First-principles data

crystal & symmetry & case & functional & HSE06 hole DOS mass [m0] \\
\hline
Al2Mg2GeTe3 & No. 4 & carriers: holes & HSE06 with spin-orbit coupling where it matters, at 300 K & 1.39 \\